Task: estimate the r2SCAN result for VMnGa (space group P63/mmc).
Answer: real part of the dielectric constant at a wavelength of 633 nm 4.3 and imaginary relative permittivity (2nk) at 633 nm 23

Task: estimate the r2SCAN result for Nb3Ge (space group I-4).
Answer: real part of the dielectric constant at a wavelength of 633 nm 0.58 and imaginary relative permittivity (2nk) at 633 nm 26

Task: estimate the r2SCAN result for intermetallic MoFe$_3$ (space group P4/mmm, No. 123).
Answer: real part of the dielectric constant at a wavelength of 633 nm -1.5 and imaginary relative permittivity (2nk) at 633 nm 26

Task: estimate the r2SCAN result for intermetallic FeCo$_3$ (space group Imma, No. 74).
Answer: real part of the dielectric constant at a wavelength of 633 nm -0.64 and imaginary relative permittivity (2nk) at 633 nm 15